DFT results

* Ge [Fd3̄m], fully relaxed (110)[11̄0] shear deformation: HSE06 on r2SCAN geometries (remark: the same calculation in r2SCAN missed its lab check) ideal shear strength (estimated at the r2SCAN peak strain) 7.19 GPa